First-principles data

## ω-Nb (P6/mmm), -1.5% uniaxial strain along [1-100]
WC results
calculated band gap: 0.00 eV
lab value: unstrained Nb (Im-3m): band gap 0 eV (a metal, no gap)

## Ga4BSb5 (R3m)
PBEsol results
elastic constant C33: 124.3 GPa
elastic constant C44: 31.16 GPa
Poisson's ratio (Hill average): 0.253
Vickers hardness (empirical estimate): 5.147 GPa
longitudinal speed of sound in a polycrystal: 4.265 km/s
transverse speed of sound in a polycrystal: 2.452 km/s